Within r2SCAN+D3(BJ), triclinic C14H14B2N2O12Pt (P-1) (P = 6 GPa) is found to have a volumetric strain of -17.25 %. Within r2SCAN meta-GGA, TiMoSi6C8 (R3m) (at 5 GPa) is found to have a volumetric strain of -2.197 %. hexagonal Cd2WNbN4 (P-6m2) (P = 5 GPa) was studied in r2SCAN meta-GGA, where its volumetric strain equals -2.083 %. Within r2SCAN meta-GGA, tetragonal HfZrTi2Pd4Cu4Ga4 (I-42m) (P = 2.5 GPa) is found to have a volumetric strain of -1.520 %. Within r2SCAN meta-GGA, tetragonal lanthanum monobismuthide (LaBi) (P4/mmm) (P = 3 GPa) is found to have a volumetric strain of -4.824 %. trigonal MoCl6 (P-31m) (P = 2 GPa) was studied in HSE06+D3, where its volumetric strain equals -14.69 %. Within HSE06+D3, trigonal Al6Se5S (P3m1) (P = 1 GPa) is found to have a volumetric strain of -4.076 %. Within DFT (PBEsol), tetragonal MnFeNi6 (P4/mmm) (P = 8 GPa) is found to have a volumetric strain of -3.459 %. Within r2SCAN meta-GGA, Mg3Y3PtCu2 (P-62m) (at 2 GPa) is found to have a volumetric strain of -2.689 %. rhombohedral TiNbMo2O6 (R3) (P = 2.5 GPa) was studied in r2SCAN meta-GGA, where its volumetric strain equals -1.282 %. Within DFT (PBEsol), trigonal Co3CuAl2 (P3m1) (P = 6 GPa) is found to have a volumetric strain of -3.452 %. Within r2SCAN meta-GGA, tetragonal MnCo3Pt2Ni2 (P-4m2) (P = 4 GPa) is found to have a volumetric strain of -1.829 %. Within r2SCAN meta-GGA, tetragonal Ba2SrHf3O9 (P4/mmm) (P = 4.5 GPa) is found to have a volumetric strain of -2.381 %. Within r2SCAN meta-GGA, trigonal CuGaOSe (P3m1) (P = 10 GPa) is found to have a volumetric strain of -9.841 %. trigonal LuAgMo2O8 (P-3m1) (P = 5 GPa) was studied in HSE06 hybrid DFT, where its volumetric strain equals -8.182 %. Within HSE06 hybrid DFT, rhombohedral Al5NPAs3 (R3m) (P = 1.5 GPa) is found to have a volumetric strain of -1.600 %.